Calculated properties

Task: estimate the mBEEF result for La<sub>6</sub>C<sub>2</sub>SnSb in Fm-3m, No. 225.
Answer: formation energy -0.6 eV per atom

Task: estimate the r2SCAN result for Ta<sub>6</sub>S in P-1, No. 2.
Answer: formation energy -0.3 eV per atom

Q: What does AM05 give for Pt<sub>10</sub>TiTa in C2/m, No. 12 (remark: doubtful: it includes the strain energy of another functional's geometry)?
A: The formation energy is -0.6 eV per atom.

Q: What does PBEsol give for Sn<sub>2</sub>InCu<sub>12</sub> in I4/m, No. 87?
A: The formation energy is 0.0 eV per atom.